- ordered GaAs0.625Sb0.375 (Pmm2), neutral arsenic-on-gallium antisite (As_Ga) (site 1 of 6), simulation box of 32 atoms: B3LYP calculated energy gap between occupied and unoccupied states 0.000 eV
- β-dimagnesium silicate, bismuth substitutional on magnesium (Bi_Mg) (site 1 of 3), 1 in every 8 substituted: GW (G₀W₀@r2SCAN) calculated energy gap between occupied and unoccupied states 2.701 eV
- CuAu-ordered copper indium disulfide (P-4m2): PBEsol calculated energy gap between occupied and unoccupied states 0.000 eV
- Mg7CoGe6O21 (P-1), dopants close together: r2SCANh calculated energy gap between occupied and unoccupied states 2.453 eV, total magnetic moment per cell 2 Bohr magnetons, largest atomic spin magnetic moment 0.884 Bohr magnetons